Simulation summary

| Crystal | Space group | Method | Result |
|---|---|---|---|
| Y₅Sb₃ | #62 | r2SCAN+rVV10 | Y 4d electron count per atom (filled states) 2.2; barycentre of the filled part of the Y 4d band referenced to the Fermi energy -1.89 eV; Sb 5s electron count per atom (filled states) 1.5; barycentre of the filled part of the Sb 5s band referenced to the Fermi energy -9.86 eV; Sb 5p electron count per atom (filled states) 3.8; barycentre of the filled part of the Sb 5p band referenced to the Fermi energy -3.11 eV |
| SrPt₂InGe | #11 | DFT (r2SCAN) | ratio of absorption cross-section to particle volume for a small sphere suspended in water at wavelengths of 400 to 700 nm 26 μm²/μm³; ratio of absorption cross-section to particle volume for a small sphere suspended in water at wavelengths of 700 to 1350 nm 5.8 μm²/μm³ |
| Y₂FeB₁₀ | #55 | DFT (r2SCAN) | ħω_p 2.46 eV; vF,rms 4.24 ×10⁵ m/s; λ × ρ0 35.9 ×10⁻¹⁶ Ω m²; minimum plasma energy ħω_p 1.89 eV; maximum Drude plasma frequency 3.05 eV; product of resistivity and electron mean free path along the most favourable axis 23.9 ×10⁻¹⁶ Ω m² |
| TiSbS4 | P2/m | r2SCAN+rVV10 | wavelength of the dip in R(λ) 440 nm; reflectance at the dip 25 % |